When an O atom (bonded to 2 In and 1 Ga at 1.81 to 2.10 Å) in amorphous In-Ga-Zn-O (In:Ga:Zn = 3:1:1) (sample 8, generated by quenching, no defect introduced) is calculated with LAK on r2SCAN geometries (remark: such values missed their lab check; a learned potential made the glass), the oxygen-17 quadrupolar coupling C_Q is 5.74 MHz. We ran LAK on r2SCAN geometries on an O atom (bonded to 3 In and 1 Zn; 3.54 Å from the defect) at interstitial H (charge -1; as a hydroxyl; nearest metals Zn at 2.4 Å, Zn at 2.5 Å, In at 2.7 Å, In at 2.8 Å and In at 3.0 Å) in amorphous In-Zn-O with In:Zn = 2:1 (remark: such values missed their lab check; a learned potential made the glass; metals trap two of the electrons, and in HSE06 such forms are almost never as stable as charge +1; includes a lasting rearrangement of the glass) and found that its oxygen-17 quadrupolar coupling C_Q is -2.31 MHz. We ran r2SCAN with semicore states on an O atom (bonded to 2 In and 1 Ga at 1.86 to 2.11 Å) in amorphous In-Ga-O with In:Ga = 1:1 (sample 8, generated by quenching, no defect introduced) (remark: such values missed their lab check; a learned potential made the glass) and found that its oxygen-17 quadrupolar coupling C_Q is 4.81 MHz. We ran r2SCAN with semicore states on an O atom (bonded to 3 Ga at 1.84 to 1.93 Å) in amorphous In-Ga-Zn-O (In:Ga:Zn = 1:4:1) (sample 8, generated by quenching, no defect introduced) (remark: such values missed their lab check; a learned potential made the glass) and found that its oxygen-17 quadrupolar coupling C_Q is 5.80 MHz.